Simulation summary

We ran DD-RSH-CAM on Sb on Se's site in Zn4SeS3 (space group P-43m) (an ordered alloy) and found that its distance from the Sb atom to its nearest neighbour, S (charge +5) is 2.44 Å, its displacement of the Sb atom from the lattice site (charge +5) is 1.93 Å, its distance from the Sb atom to its nearest neighbour, Zn (charge +1) is 2.61 Å, its displacement of the Sb atom from the lattice site (charge +1) is 0.05 Å, its distance from the Sb atom to its nearest neighbour, Zn (charge 0) is 2.55 Å and its displacement of the Sb atom from the lattice site (charge 0) is 0.03 Å.